Computed values

| formula | space group | system | method | remark | formation energy E_f [eV] |
|---|---|---|---|---|---|
| 2H-silicon carbide | #186 | neutral C-on-Si antisite defect, 36-atom cell, C-rich | PBEsol+D3(BJ) | - | 2.94 |
| WMoS3Te | P3m1 | neutral Mo-on-W antisite, 24-atom cell, from the pure elements | PBE+D3(BJ) | - | -0.43 |
| ZrTi2N3 | #164 | neutral Zr vacancy, 24-atom cell, from the pure elements | LDA | doubtful: it includes the strain energy of another functional's geometry | 3.74 |
| dimolybdenum nitride | #194 | neutral Mo vacancy, 24-atom cell, Mo-rich | MACE-MPA-0 (machine-learned potential) | - | 2.15 |
| In2Ga3PAs4 | #8 | neutral As-on-In antisite defect (next to 1 As and 3 P), 30-atom cell, from the pure elements | MACE-MPA-0 (machine-learned potential) | - | 1.52 |
| In3Sb2As | #4 | neutral Sb-on-As antisite defect, 24-atom cell, from the pure elements | PBE | - | 0.25 |
| Pt2S2SeTe | #156 | neutral Se-on-Te antisite defect, 24-atom cell, from the pure elements | r2SCAN+rVV10 | doubtful: it includes the strain energy of another functional's geometry | -0.18 |
| Ti3MoAl8 | #44 | neutral Ti-on-Al antisite defect (site 1 of 8), 24-atom cell, from the pure elements | PBEsol | - | 0.06 |